We ran r2SCAN on silicon substituting for arsenic next to tellurium substituting for arsenic (Si<sub>As</sub>–Te<sub>As</sub>) in cubic GaAs and found that its lowest energy found relative to the nearest pair (charge 0, 5.67 Å apart) is 0.08 eV.